Within r2SCAN, BaRh2Ge4S6 (Pbca) (temperature: 600 K) is found to have a Λ_median of heat-carrying phonons of 23 nm, a median velocity of the phonons responsible for heat conduction of 2.6 km s⁻¹ and a median lifetime of heat-carrying phonons of 8.7 ps. Within r2SCAN+rVV10, CrGeSe3 (R-3) (temperature: 300 K) is found to have a Λ_median of heat-carrying phonons of 130 nm, a median velocity of the phonons responsible for heat conduction of 2.6 km s⁻¹ and a median lifetime of heat-carrying phonons of 40 ps. BaPd2S4 (P21/m) (temperature: 300 K) was studied in r2SCAN, where its Λ_median of heat-carrying phonons equals 30 nm, its median velocity of the phonons responsible for heat conduction equals 2.0 km s⁻¹ and its median lifetime of heat-carrying phonons equals 14 ps. Within r2SCAN, diaspore (AlO(OH)) (temperature: 300 K) is found to have a Λ_median of heat-carrying phonons of 28 nm, a median velocity of the phonons responsible for heat conduction of 5.3 km s⁻¹ and a median lifetime of heat-carrying phonons of 4.8 ps. YPS4 (I41/acd) (temperature: 600 K) was studied in r2SCAN, where its Λ_median of heat-carrying phonons equals 26 nm, its median velocity of the phonons responsible for heat conduction equals 2.7 km s⁻¹ and its median lifetime of heat-carrying phonons equals 7.9 ps. Within r2SCAN, SrPdIrO6 (P-31c) (temperature: 600 K) is found to have a Λ_median of heat-carrying phonons of 11 nm, a median velocity of the phonons responsible for heat conduction of 2.4 km s⁻¹ and a median lifetime of heat-carrying phonons of 5.0 ps. Within r2SCAN, BaHgO2 (R-3m) (temperature: 600 K) is found to have a Λ_median of heat-carrying phonons of 25 nm, a median velocity of the phonons responsible for heat conduction of 1.8 km s⁻¹ and a median lifetime of heat-carrying phonons of 14 ps. Ba3Ho2Cu2PtO10 (C2/m) (temperature: 300 K) was studied in r2SCAN, where its Λ_median of heat-carrying phonons equals 39 nm, its median velocity of the phonons responsible for heat conduction equals 2.4 km s⁻¹ and its median lifetime of heat-carrying phonons equals 13 ps. Within r2SCAN, MnCr2S4 (C2/m) (at 300 K) is found to have a Λ_median of heat-carrying phonons of 24 nm, a median velocity of the phonons responsible for heat conduction of 3.1 km s⁻¹ and a median lifetime of heat-carrying phonons of 8.0 ps. CrMoF6 (R-3) (at 300 K) was studied in r2SCAN+U, where its Λ_median of heat-carrying phonons equals 34 nm, its median velocity of the phonons responsible for heat conduction equals 3.5 km s⁻¹ and its median lifetime of heat-carrying phonons equals 9.6 ps. Within r2SCAN, Na2CuAs (Cmcm) (temperature: 300 K) is found to have a Λ_median of heat-carrying phonons of 12 nm, a median velocity of the phonons responsible for heat conduction of 2.2 km s⁻¹ and a median lifetime of heat-carrying phonons of 5.0 ps. Within r2SCAN, SrY2Si3O10 (P-1) (temperature: 600 K) is found to have a Λ_median of heat-carrying phonons of 7.8 nm, a median velocity of the phonons responsible for heat conduction of 2.9 km s⁻¹ and a median lifetime of heat-carrying phonons of 2.5 ps. Within r2SCAN+U, Dy2NiMnO6 (P21/c) (at 600 K) is found to have a Λ_median of heat-carrying phonons of 30 nm, a median velocity of the phonons responsible for heat conduction of 3.0 km s⁻¹ and a median lifetime of heat-carrying phonons of 7.9 ps. ZnMo2O4 (Fd-3m) (temperature: 600 K) was studied in r2SCAN+U, where its Λ_median of heat-carrying phonons equals 48 nm, its median velocity of the phonons responsible for heat conduction equals 3.0 km s⁻¹ and its median lifetime of heat-carrying phonons equals 14 ps. Within r2SCAN+U, Ca3Cr2Ti3O12 (Ia-3d) (at 300 K) is found to have a Λ_median of heat-carrying phonons of 40 nm, a median velocity of the phonons responsible for heat conduction of 3.9 km s⁻¹ and a median lifetime of heat-carrying phonons of 9.1 ps. PrMnGeO5 (P-1) (temperature: 300 K) was studied in r2SCAN+U, where its Λ_median of heat-carrying phonons equals 41 nm, its median velocity of the phonons responsible for heat conduction equals 3.0 km s⁻¹ and its median lifetime of heat-carrying phonons equals 12 ps.